Q: What does DFT (r2SCAN) give for Mg2ZrCu [P4mm, No. 99]?
A: The zirconium 4d density of states at the Fermi energy per eV per zirconium atom is 1.11 and the copper 3d density of states at the Fermi energy per eV per copper atom is 0.11.

Q: What does DFT (r2SCAN) give for Sc3NiIr2 [P-3m1, No. 164]?
A: The compression modulus is 154 GPa.